Computed values

According to r²SCAN, alpha-FeB2O4(1 0 0) has an E_vac − E_VBM of 4.15 eV. At the r²SCAN level, Ti3NiSi3 (titanium nickel silicide) (C2/m) shows a rigidity modulus of 83 GPa and an elastic modulus of 214 GPa. At the r²SCAN level, DyPd4As3 (dysprosium palladium arsenide) (P4/mmm) shows a ρ_calc of 9.45 g/cm³, an energy relative to the most stable decomposition products of 88 meV atom⁻¹ and a density of states at the Fermi energy of 0.45 per eV per atom. At the vdW-DF-cx level, BaCa17Ga18Se18S27 (P3m1) shows a formation energy per atom of -1.32 eV/atom.